DFT results

According to DD-PBE0 on HSE06 geometries, the point defect Os_Si in 4H-silicon carbide (4H polytype, charge -1, spin 1/2, on the hexagonal site of Si, about Cs symmetry, nucleus: C with 3 Si at 1.85 to 1.88 Å and 1 Os at 2.00 Å, 2.0 Å from the atom with the most spin, mean of 2 alike) has an isotropic ¹³C hyperfine coupling a of -8.09 MHz, an axial ¹³C hyperfine coupling b (A∥ = a + 2b) of 2.93 MHz and a net spin on the atom (in its Voronoi cell) of 0.038 electrons. According to r2SCAN ΔSCF on r2SCAN+rVV10 geometries, a surface In atom (bonded to 3 P, and to Si of the adsorbate; 0.2 Å below the adsorbate-free surface's top heavy atom) beside the adsorbed product of the step Si2Cl6 → SiCl3* + SiCl3* (SiCl3 = trichlorosilyl) on clean (110) surface of InP (coverage 0.68 per nm²) (remark: its lab check passed, but had no case like this; its calibration, in a metal, may not carry over; the product may have lower forms) has a core-level In 3d5/2 binding energy (from the vacuum level of the adsorbate-free surface, calibrated to one measured line) of 449.29 eV. At the optB86b-vdW on r2SCAN geometries level, the point defect Co_Ni in trinickel silicide in Pm-3m, no. 221 (rich limits set by the pure elements or spontaneous vacancies, ignoring other compounds) (remark: not checked against measurements) shows a solution energy (Ni-rich, Co from bulk Co) of 0.35 eV and a solution energy (Si-rich, Co from bulk Co) of -0.26 eV. At the rev-vdW-DF2 level, N2 adsorbed on the Al/Ru-terminated RuAl(110) surface (remark: this method missed its lab check) shows an adsorption energy (negative if bound) of -0.93 eV and a formation energy (against NH3(g) and H2(g)) of 0.76 eV.